## ordered Mg0.5Hg0.5Se0.125S0.125Te0.75 (No. 8)
HISS results
remark: doubtful: it includes the strain energy of another functional's geometry
energy of mixing from Mg2Hg2STe3 and Mg2Hg2SeTe3 in the P3m1 structure: -0.072 meV/atom